First-principles data

At the vdW-DF2 level, the neutral Os self-interstitial in trigonal BaCoO₆Os (space group P312) (periodic cell with 27 atoms) shows a net spin magnetic moment per cell of 3 μ_B and a maximum site-projected spin moment of 1.467 μ_B. According to DFT (r2SCAN), the (110) surface of BaZrF6 (space group Cmme) (15.8 Å film) has an E_surf of 0.38 J m⁻². According to vdW-DF-cx, a neutral Al-on-Y antisite defect in tetragonal AlSc₂Y (space group P4/mmm) (periodic cell with 32 atoms) has a DOS near EF (about ±0.4 eV) of 1.232 states/eV per atom. At the hybrid DFT (HSE06) level, As incorporated on the S sublattice (site 1 of 3) in hexagonal Ga₂S₃ (1/18 substitution) shows a substitution energy of 1.96 eV. At the DFT-LDA level, the (110) facet of monoclinic Ge₂Si₃ (space group C2/c) (9.4 Å film with H-terminated surfaces) shows a calculated E_gap of 1.25 eV. At the r²SCAN+SOC level, a neutral C-on-N antisite (next to 6 Zr) in Zr4NbCN4 (space group R-3m) (30-atom cell, from the pure elements) (remark: doubtful: it includes the strain energy of another functional's geometry) shows an E_form of 1.62 eV. According to OFR2, Mo substituting for Rh in VRh3 (space group Pm-3m) (1 in 24) (remark: doubtful: it includes the strain energy of another functional's geometry) has a substitution energy of 0.66 eV. At the DFT (PBEsol) level, monoclinic Hg₂Mg₇Se₂Te₈Zn (space group Cm) shows an effective mass of electrons of 0.09 m_0. According to DFT (r2SCAN), Cu substituting for Zn in Ba2IrZnN (space group P4/mmm) (25% Cu) has a DOS near EF (about ±0.4 eV) of 0.475 states/eV per atom. At the DFT (r2SCAN) level, V3Mn4Si (space group R-3m) (remark: doubtful) shows a cell length a of 4.015 angstrom and a c-axis length of 19.88 angstrom. At the DFT (r2SCAN) level, tetragonal MgNNi (space group P4/mmm) shows a min. optical phonon freq. at Γ (imag. as negative) of 232.5 cm⁻¹. At the hybrid DFT (HSE06) level, Cd incorporated on the Pd sublattice (next to 2 Mg, 4 Mn and 6 Pd) in monoclinic MgMn₂Pd₅ (space group C2/m) (1/20 substitution) shows a DOS near EF (about ±0.4 eV) of 0.257 states/eV per atom, a net spin magnetic moment per cell of 0.095 μ_B and a maximum site-projected spin moment of 4.440 μ_B. At the DFT (r2SCAN) level, tetragonal BiPd₁₂SbSc₂ (space group I4/mmm) shows a DOS near EF (about ±0.4 eV) of 0.393 states/eV per atom and an E_mix (ref. ScPd₆Sb and ScPd₆Bi, both P4/mmm) of 0.488 meV atom⁻¹. At the DFT (PBEsol) level, Hg substituting for In in Ca5In2 (space group C2/c) (1 in 8) shows a DOS near EF (about ±0.4 eV) of 0.715 states/eV per atom. At the DFT (r2SCAN) level, Mn incorporated on the Fe sublattice in hexagonal Fe₃IrSc₂ (space group P6₃/mmc) (1/18 substitution) (remark: doubtful) shows a cell length a of 4.974 angstrom, a c-axis length of 8.425 angstrom, an average distance from the dopant site to its 12 nearest neighbors of 2.767 angstrom and an atomic volume change ΔΩ/Ω0 of 0.794 %. At the DFT (PBEsol) level, monoclinic F₆GaH₆InN₂ (space group Cm) (remark: doubtful) shows a mh* (harmonic average over directions) of 4.277 m_0. According to DFT (PBEsol), monoclinic HgS₂Se₂TeZn₄ (space group Pm) has an average nearest-neighbor distance around Se (CN = 4) of 2.469 angstrom and an average nearest-neighbor distance around S (CN = 4) of 2.379 angstrom. According to HSE12s, a neutral Ni-on-Ir antisite defect in cubic IrNiScY (space group F4̄3m) (periodic cell with 32 atoms) has a DOS near EF (about ±0.4 eV) of 0.470 states/eV per atom. According to DFT (r2SCAN), trigonal As₂Li₃Y (space group P3̄m1) has an effective mass of electrons of 0.33 m_0. According to r²SCAN+rVV10, a neutral Te monovacancy (site 1 of 3) in trigonal Mo₂S₅Te₃V₂ (space group P3m1) (periodic cell with 36 atoms) has a DOS near EF (about ±0.4 eV) of 0.334 states/eV per atom, a near-EF spin polarization of -3.08 %, a net spin magnetic moment per cell of 6.007 μ_B and a maximum site-projected spin moment of 1.143 μ_B. At the hybrid DFT (HSE06) level, a neutral Si monovacancy (site 3 of 4) in monoclinic CSi₄ (space group C2/m) (supercell of 30 atoms, under silicon-rich conditions) (remark: doubtful: it includes the strain energy of another functional's geometry) shows an E_form of 1.71 eV. According to HSE12s, orthorhombic Ge₆Nb₂V (space group C222) has a calculated E_gap of 0.00 eV. At the DFT (r2SCAN) level, ScInN2 (space group R3m) shows a cell length a of 3.247 angstrom and a c-axis length of 63.06 angstrom. At the DFT (r2SCAN) level, the (110) surface of CaAuBi (space group F-43m) (9.7 Å film) shows a WF of 3.38 eV.